When a surface Ti atom (bonded to 5 N, and to Cl of the adsorbate; 0.1 Å below the adsorbate-free surface's top heavy atom; one of 2 alike) beside the adsorbed product of the step HfCl3* → HfCl2* + Cl* (earlier: HfCl4 dissociates at its bond to Cl) on bare TiN(100) (coverage 0.86 per nm²) is calculated with r²SCAN on r²SCAN+rVV10 geometries (remark: the product may have lower forms), the net Bader charge of the titanium atom in the ground state is 1.80 e and the Ti Bader charge (core-hole state, incl. hole charge) is 1.43 e.